DFT results

transition-state theory on r²SCAN+rVV10 run on amorphous SiO2 with 4.1 OH per nm², reaction O-H* + MoCl5 → O-MoCl4* + HCl at a full inhibitor layer of 1,3-dimethylimidazol-2-ylidene (bound by IMe + H* → C5H9N2*; 0.7 per nm²), 1.45 nm² cell, gas at 10 Pa (remark: not checked against measurements; one patch of a glass that a learned potential made; the slab has a lower form; with estimated vibrations) finished: Arrhenius activation energy of the reaction from the adsorbed state at 400 °C = 2.01 eV, log10 A (s⁻¹), reaction from the adsorbed state, 400 °C = 13.2, log k (base 10, k in s⁻¹) for the surface reaction from the adsorbed state at 400 °C = -1.8, log10(k_rev/s⁻¹) at 400 °C = 10.1, log10 of the probability of reaction per gas-surface collision at 400 °C = -3.1
transition-state theory on r²SCAN+rVV10 run on NH2/NH-terminated amorphous Si3N4 (4.3 NH2/nm², 4.3 NH/nm²), reaction N-H* + Mo(NtBu)2(NMe2)2 → N-Mo(NtBu)2(NMe2)* + HNMe2 (Mo(NtBu)2(NMe2)2 = bis(tert-butylimido)bis(dimethylamido)molybdenum), 2.33 nm² cell, gas at 10 Pa (remark: this method missed its lab check on sticking probabilities; its edge-sharing tetrahedra may be unusually reactive; one patch of a glass that a learned potential made; the slab has a lower form) finished: Arrhenius activation energy of the reaction from the adsorbed state at 250 °C = 0.63 eV, log10 A (s⁻¹), reaction from the adsorbed state, 250 °C = 10.0, log k (base 10, k in s⁻¹) for the surface reaction from the adsorbed state at 250 °C = 3.9, log10(k_rev/s⁻¹) at 250 °C = 11.8, log10 of the probability of reaction per gas-surface collision at 250 °C = -5.5
transition-state theory on r²SCAN+rVV10 run on pristine Ru(0001), reaction Ru(chd)(CO)3 → C9H7O3Ru* + H* (by C-H scission; Ru(chd)(CO)3 = tricarbonyl(1,3-cyclohexadiene)ruthenium) at a full inhibitor layer of acetylacetone (enol) (bound by Hacac → C5H7O2* + ½ H2; 2.5 per nm²), less one molecule per cell,, 1.57 nm² cell, gas at 10 Pa (remark: not checked against measurements; with estimated vibrations) finished: Arrhenius activation energy of the reaction from the adsorbed state at 250 °C = 1.33 eV, log10 A (s⁻¹), reaction from the adsorbed state, 250 °C = 13.1, log k (base 10, k in s⁻¹) for the surface reaction from the adsorbed state at 250 °C = 0.3, log10(k_rev/s⁻¹) at 250 °C = 4.6, log10 of the probability of reaction per gas-surface collision at 250 °C = 0.0
transition-state theory on r²SCAN+rVV10 run on amorphous Al2O3 surface with an OH density of 7.2 nm⁻², reaction [C2H5S]* + Mo(CO)6 → [C2H5S]Mo(CO)5* + CO at a full inhibitor layer of ethanethiol (bound by EtSH + OH* → C2H5S* + H2O; 4.5 per nm²), less one molecule per cell,, 1.11 nm² cell, gas at 10 Pa (remark: not checked against measurements; one patch of a glass that a learned potential made; the slab has a lower form; with estimated vibrations) finished: Arrhenius activation energy of the reaction from the adsorbed state at 250 °C = 1.26 eV, log10 A (s⁻¹), reaction from the adsorbed state, 250 °C = 12.6, log k (base 10, k in s⁻¹) for the surface reaction from the adsorbed state at 250 °C = 0.4, log10(k_rev/s⁻¹) at 250 °C = 6.7, log10 of the probability of reaction per gas-surface collision at 250 °C = -10.4